Computed values

Compound	Space group	Theory	Mean distance from the Au site to its 9 nearest neighbours [Å]
Au-Sn-Bi compound AuSn₂Bi	#11	DFT (PBEsol)	3.012